compound  space group  system  theory  unit-cell edge length a [Å]  c lattice constant [Å]  average distance from the dopant site to its 4 nearest neighbors [Å]  relative change in volume per atom [%]
Zn₅STe₄  R3m, no. 160  Ga at the Zn position (site 2 of 5), 1/20 substitution  r²SCAN  4.254  51.52  2.668  0.774